HSE06 gives a (11-20) slab of NV2Zn (R-3m, No. 166) (4.3 Å thin film) a near-Fermi-level density of states (DOS, window half-width ≈ 0.2 eV) of 0.440 states/eV per atom.
r2SCAN+SOC predicts that the (11-20) surface of BaSrPd2P2 (P-3m1) (6.2 Å film) has a near-Fermi-level density of states (DOS, window half-width ≈ 0.2 eV) of 0.813 states/eV per atom.
BEEF-vdW predicts that a (100) film of Y2RhNiAl (about 8 Å thick (on the ordered crystal's own axes), with Zn for the outermost Al) has a near-Fermi-level density of states (DOS, window half-width ≈ 0.2 eV) of 0.777 states/eV per atom.
GGA-PBEsol predicts that Rh2NiAl4 (R-3m) has a near-Fermi-level density of states (DOS, window half-width ≈ 0.2 eV) of 0.286 states/eV per atom, a VRH shear modulus G of 79.35 GPa, a polycrystalline Young's modulus (Hill) of 205.0 GPa, an elastic stiffness c11 of 283.8 GPa, an elastic stiffness c12 of 115.0 GPa and an elastic stiffness c13 of 106.7 GPa.
LDA predicts that a film with its surfaces parallel to the (001) planes of AlSn4 (with a thickness of about 13 Å) (remark: doubtful) has a near-Fermi-level density of states (DOS, window half-width ≈ 0.2 eV) of 0.488 states/eV per atom.
BEEF-vdW gives a (0001) slab of Cu3MgNi2 (R-3m, No. 166) (18.8 Å thin film) (remark: doubtful) a near-Fermi-level density of states (DOS, window half-width ≈ 0.2 eV) of 0.684 states/eV per atom.
r²SCAN gives a (010) slab of GeNi3Pd2Si3 (Amm2, No. 38) (16.1 Å thin film) a near-Fermi-level density of states (DOS, window half-width ≈ 0.2 eV) of 0.466 states/eV per atom.
SCAN+rVV10 gives AgHfZr2 (P4/mmm, No. 123) a near-Fermi-level density of states (DOS, window half-width ≈ 0.2 eV) of 0.747 states/eV per atom.
v2-sregTM predicts that a (010) slab of C3Nb2Zr (Immm, No. 71) (9.0 Å thin film) has a near-Fermi-level density of states (DOS, window half-width ≈ 0.2 eV) of 0.243 states/eV per atom.
HSE06 gives a (001) slab of GeS2Sc3 (Immm, No. 71) (16.7 Å thin film) a near-Fermi-level density of states (DOS, window half-width ≈ 0.2 eV) of 0.293 states/eV per atom.
optPBE-vdW predicts that a (100) slab of AgGa2Rh2 (P4/mbm, No. 127) (10.6 Å thin film) has a near-Fermi-level density of states (DOS, window half-width ≈ 0.2 eV) of 0.450 states/eV per atom.
GGA-PBEsol gives Ag4Cu (I4/m, No. 87) a near-Fermi-level density of states (DOS, window half-width ≈ 0.2 eV) of 0.273 states/eV per atom.
GGA-PBEsol gives a (10-10) slab of Co5Ni (P-62m, No. 189) (7.4 Å thin film) a near-Fermi-level density of states (DOS, window half-width ≈ 0.2 eV) of 1.150 states/eV per atom and a maximum site-projected spin moment of 1.916 μ_B.
r2SCAN+SOC gives the (0001) surface of V4Mo3 (R-3m) (18.6 Å film) a near-Fermi-level density of states (DOS, window half-width ≈ 0.2 eV) of 0.894 states/eV per atom.
GGA-PBEsol predicts that a (100) slab of AlCo2Tb2 (Immm, No. 71) (6.0 Å thin film) has a near-Fermi-level density of states (DOS, window half-width ≈ 0.2 eV) of 3.320 states/eV per atom, an electron spin polarization in an energy window around E_F of -80.12 % and a maximum site-projected spin moment of 5.975 μ_B.
GGA-PBEsol gives a (311) slab of bcc Cr (8.9 Å thin film) a near-Fermi-level density of states (DOS, window half-width ≈ 0.2 eV) of 0.863 states/eV per atom.
r2SCAN+SOC gives a (101) slab of GaNTi3 (P4/mbm, No. 127) (13.5 Å thin film) a near-Fermi-level density of states (DOS, window half-width ≈ 0.2 eV) of 0.826 states/eV per atom.
GGA-PBEsol gives a (10-11) slab of Ba2N (R-3m, No. 166) (6.7 Å thin film) a near-Fermi-level density of states (DOS, window half-width ≈ 0.2 eV) of 0.547 states/eV per atom.
vdW-DF3-opt1 predicts that the (100) surface of HfNb2Mo8 (C2/m) (7.8 Å film) has a near-Fermi-level density of states (DOS, window half-width ≈ 0.2 eV) of 1.040 states/eV per atom.
GAM predicts that the (10-11) surface of RhPd4 (R-3m) (4.7 Å film) (remark: doubtful: the average over energy may be far from the value at the Fermi level itself, and can even change the other way) has a near-Fermi-level density of states (DOS, window half-width ≈ 0.2 eV) of 2.142 states/eV per atom.
HSE06 predicts that a (11-20) slab of C2Ge2Nb3Ti (P3m1, No. 156) (6.3 Å thin film) has a near-Fermi-level density of states (DOS, window half-width ≈ 0.2 eV) of 0.314 states/eV per atom.
HSE06 gives a (100) slab of Ge4Hf2Ti3 (P2_1/c, No. 14) (12.9 Å thin film) a near-Fermi-level density of states (DOS, window half-width ≈ 0.2 eV) of 0.499 states/eV per atom.
BEEF-vdW predicts that a (110) slab of orthorhombic GeNi (4.3 Å thin film) has a near-Fermi-level density of states (DOS, window half-width ≈ 0.2 eV) of 0.701 states/eV per atom.
MS-B86bl predicts that a (110) slab of Fe2MoPt3 (P4/mmm, No. 123) (7.6 Å thin film) has a near-Fermi-level density of states (DOS, window half-width ≈ 0.2 eV) of 0.866 states/eV per atom, an electron spin polarization in an energy window around E_F of -25.51 % and a maximum site-projected spin moment of 3.211 μ_B.
r²SCAN gives a (100) slab of NNb3 (Pnma, No. 62) (5.5 Å thin film) a near-Fermi-level density of states (DOS, window half-width ≈ 0.2 eV) of 0.524 states/eV per atom.
LDA predicts that a (100) slab of BaCaSb (P4/nmm, No. 129) (7.4 Å thin film) has a near-Fermi-level density of states (DOS, window half-width ≈ 0.2 eV) of 1.215 states/eV per atom.
GGA-PBEsol predicts that a (101) slab of Pt5Ti4Zn (P4/mmm, No. 123) (11.1 Å thin film) has a near-Fermi-level density of states (DOS, window half-width ≈ 0.2 eV) of 0.869 states/eV per atom.
LDA predicts that PdRh3 (I4/mmm, No. 139) has a near-Fermi-level density of states (DOS, window half-width ≈ 0.2 eV) of 1.537 states/eV per atom and a Fermi velocity averaged over the Fermi surface of 3.402 10⁵ m/s.
HSE03+SOC gives a (10-10) slab of CaN2Ta (R-3m, No. 166) (4.5 Å thin film) a near-Fermi-level density of states (DOS, window half-width ≈ 0.2 eV) of 0.272 states/eV per atom.
HSE06 gives Ge2NY4 (I4/mmm, No. 139) a near-Fermi-level density of states (DOS, window half-width ≈ 0.2 eV) of 0.615 states/eV per atom.
vdW-DF3-opt1 gives C4V3Zr (R-3m, No. 166) a near-Fermi-level density of states (DOS, window half-width ≈ 0.2 eV) of 0.499 states/eV per atom.
HSE06 predicts that a (110) film of HfPd2Sn (about 9 Å thick, with Ti for the outermost Hf) has a near-Fermi-level density of states (DOS, window half-width ≈ 0.2 eV) of 0.471 states/eV per atom.